Computed values

Q: What does transition-state theory on HSE06-D3(BJ)//r²SCAN+rVV10 give for the reaction OH* + CF3C2H4SH → C3H4F3S* + H2O on amorphous Al2O3 with 7.2 OH per nm² (1.11 nm² cell, gas at 10 Pa) (remark: not checked against measurements; one patch of a glass that a learned potential made; the slab has a lower form)?
A: The Arrhenius-form activation energy for release of the gaseous product from the surface at 250 °C is 0.73 eV and the log10 of the desorption rate constant of the gaseous product in s⁻¹ at 250 °C is 8.6.

Task: estimate the r2SCAN result for Si-site Li (LiSi) in zincblende Ge$_{0.5}$Si$_{0.5}$ (remark: the spin is unsure).
Answer: unpaired-electron count n$_{unp}$ at a net charge of 0 1, unpaired-electron count n$_{unp}$ at a net charge of -2 1, on-site magnetic moment of Li in the 0 charge state, integrated over the PAW sphere 0.05 μ_B and on-site magnetic moment of Li in the -2 charge state, integrated over the PAW sphere 0.05 μ_B

Q: What does r²SCAN+rVV10//PBE0-D3(BJ) give for the gas-phase reaction Ir(MeCp)(cod) → IrH(cod) + cyclo[C(CH2)CHCHCHCH] (cod: 1,5-cyclooctadiene) (remark: the same calculation in ωB97M-V missed its lab check on main-group barriers; the saddle lies below the separated products)?
A: The activation enthalpy at 298 K (one step) is 295.7 kJ/mol.

Q: What does HISS give for Si-site Mg (MgSi) in 4H-CSi (No. 186) (at the k site of Si, total magnetic moment 3 μ_B for q = +1 and 2 μ_B for q = 0) (remark: such values missed their lab check)?
A: The relaxation energy in charge state +1, from the equilibrium geometry of charge state 0 is 0.40 eV, the mean number of phonons emitted (Huang–Rhys factor) on relaxing in charge state +1 from the charge 0 geometry is 6.0, the 1D effective phonon energy ħΩ, charge +1, +1/0 CCD is 59 meV, the relaxation energy in charge state 0, from the equilibrium geometry of charge state +1 is 0.46 eV, the mean number of phonons emitted (Huang–Rhys factor) on relaxing in charge state 0 from the charge +1 geometry is 6.3 and the 1D effective phonon energy ħΩ, charge 0, +1/0 CCD is 66 meV.

Q: What does harmonic transition-state theory on optB88-vdW//rev-vdW-DF2 give for Rh(CH$_{2}$CHCH$_{2}$)$_{3}$* dissociation into Rh(CH$_{2}$CHCH$_{2}$)$_{2}$* and CH$_{2}$CHCH$_{2}$* on the Al/Rh-terminated RhAl(110) surface (remark: the same calculation in rev-vdW-DF2 missed its lab check on barriers; only an estimate, as no saddle converged)?
A: The log10 of the forward rate coefficient in s⁻¹ at 200 °C is 5.4, the log10 of the forward rate coefficient in s⁻¹ at 300 °C is 6.7, the log10 of the forward rate coefficient in s⁻¹ at 400 °C is 7.6, the 300 °C reverse rate constant per site at unit coverages, log10(k/s⁻¹) is -12.6 and the log10 γ at 300 °C, γ = reaction probability per gas-surface collision is -3.8.

Q: What does r2SCAN give for a H–O defect pair (H$_{\mathrm{i}}$–O$_{\mathrm{i}}$) in monoclinic HfO$_{2}$ (energetically preferred configuration in each charge state) (remark: not checked against measurements)?
A: The relaxation volume at charge -1, Fermi level at the top of the valence band is 6.2 Å³, the relaxation volume of the defect with charge -1, electron chemical potential at the CBM is 5.4 Å³, the ∂E^f/∂ε$_{biax}$, (001) plane, tensile ε > 0, q = -1, E$_{F}$ = VBM is -11 meV/% and the strain sensitivity of the charged-state formation energy at the VBM, q = -1, uniaxial tensile stress along [100], signed per unit tensile strain is -17 meV/%.

Task: estimate the ωB97M-V/SMD//B3LYP-D4 result for the first intermediate in the aqueous cleavage of the Ge-O bond of Ge(OH)3-OGeH3 (a cluster model of GeO2) by H2O2 (keeping its O-O bond) (3 further explicit waters, etchant at 1 mol/L, associative path; at this point: adduct).
Answer: Wiberg bond index of the Ge–O bond to the leaving group 0.73, intrinsic atomic orbital partial charge on the central germanium atom 1.74 e and q$_{IAO}$(leaving O) -0.92 e

Q: What does RPBE on rescaled r²SCAN geometries give for helium trapped by the scandium vacancy in cubic Al$_{3}$Sc (No. 221) (remark: not checked against measurements)?
A: The log10 of the vacancy concentration per host atom required to trap 50% of the He at 100 °C is -29.7, the log10 of the vacancy concentration per host atom required to trap 50% of the He at 400 °C is -16.9 and the log10 of the vacancy concentration per host atom required to trap 50% of the He at 800 °C is -11.0.